{"formula": "orthorhombic In₂VPO₈", "sg": "Amm2", "case": "(001) plane strained biaxially by +3.6%", "xc": "MS2", "electron effective mass [mₑ]": 0.55}